{"compound": "Ta₂BP(112̄0) slab", "space_group": "R3̄m", "system": "5.0 Å thick layer", "method": "DFT (PBEsol)", "avg. NN distance rNN [Å]": 2.282, "film thickness measured between the outermost atomic centers [Å]": 3.885, "shortest interatomic distance [Å]": 2.141}
{"compound": "bcc K", "method": "DFT (PBEsol)", "remark": "doubtful", "a [Å]": 5.155, "avg. NN distance rNN [Å]": 4.465, "shortest interatomic distance [Å]": 4.465, "experiment": "a = 5.33 Å (bcc, 300 K)"}